| compound | system | functional | remark | reactive adsorption energy from the gas (negative if exothermic) [eV] |
|---|---|---|---|---|
| SiH2(NEt2)2 adsorbed on bare Si(100), with buckled dimers (p(2×2)) | coverage 0.42 per nm², reacted: split into SiC4H12N (on Si) and C4H10N (on Si), 1 Si-N bond opened | ωB97M-V//r2SCAN+rVV10 | the same calculation in r2SCAN+rVV10 missed its lab check; other products may be lower | -3.48 |
| SiCl4 on an amorphous HfO2 film surface with [OH] = 6.7 nm⁻² | coverage 0.84 per nm², reacted: split into SiCl3 (on O) and Cl (on Hf), 1 Si-Cl bond opened | rev-vdW-DF2//r2SCAN+rVV10 | not checked against measurements; one small patch, and a learned potential made the glass; other products may be lower | -1.70 |